compound & symmetry & theory & result \\
\hline
hexagonal ScHS & P$\bar{6}$m2, #187 & r2SCAN+D4 & formation energy from the elements -1.62 eV per atom \\
WOSCl & C2 & DFT-r2SCAN & atomic volume 20.3 Å3/atom \\
tetragonal Th$_2$Rh & I4/mcm, #140 & r2SCAN+rVV10 & atomic volume 25.4 Å3/atom \\
hexagonal Na$_2$InSn & P$\bar{6}$m2, #187 & r2SCAN+rVV10 & net spin moment 0.00 μ_B/atom \\